DFT results

With DFT (r2SCAN), we obtain for ZrTiNi6 (P63/mmc) a cell volume per atom of 12.1 Å^3/atom.

Calculations on Li_Zn in Zn2PbO4 (P4122, no. 91) with the study of a defect (r2SCAN+rVV10, against HSE06's band edges, with one trapped carrier's self-interaction removed) yield a dopant formation energy at mid-gap of 1.05 eV.